{"compound": "W", "space_group": "Pm-3n", "system": "I at a vacancy trap site, energetically favoured W site, I bonded to 14 W, with vacancy creation, I2 gas as I source", "method": "r²SCAN+rVV10 on rescaled r²SCAN geometries", "remark": "not checked against measurements", "solution energy (without zero-point energy) [eV]": 4.90, "solution energy (with zero-point energy from r2SCAN) [eV]": 4.92}
{"compound": "dissociation of adsorbed TiBr into adsorbed Ti and Br on the Al-terminated Al3Ti(110) surface precovered with 5.7 Al(CH3) per nm²", "system": "lateral cell area: 1.4 nm²", "method": "rev-vdW-DF2", "remark": "the layer has a lower arrangement that the search missed; the barrier may be too high, as the path starts above the reactants' lowest state; the saddle has no imaginary mode on a rigid slab; counts from the reactant's rearranged layer; the top may be too high, as its layer is in a higher form than the reactant's; the search may have missed a lower arrangement of the layer", "Ti-Br distance in the transition state (breaking bond) [Å]": 3.40, "zero-point correction to the forward barrier [eV]": -0.01}